Within DFT (PBE), ScTaS2 (P-3m1) is found to have an E_form of -1.27 eV/atom. Ge3C (P3m1) was studied in DFT (PBEsol), where its E_form equals 0.54 eV/atom. Within DFT (PBEsol), chromium aluminium carbide MAX phase is found to have an E_form of -0.23 eV/atom. Within PBE+D4, bismuth antimonide (BiSb) (No. 10) is found to have an E_form of 0.01 eV/atom.